First-principles data

boundary diffusion of P in hcp Ru along the (10-11)[1-210] symmetric tilt boundary | DFT (r2SCAN) (remark: this method missed its lab check) | total activation energy for diffusion along [1-210] 3.32 eV | total activation energy for diffusion along [10-1-2] 4.10 eV | activation energy in the easiest direction minus the bulk value -0.30 eV | minimum Qgb plus segregation energy, relative to lattice diffusion -1.43 eV
volume diffusion of Zr in fcc Cu | RPBE (remark: the same calculation in r2SCAN missed its lab check) | Q = E_f + Em (E_f = 0 if no defect must form) 1.38 eV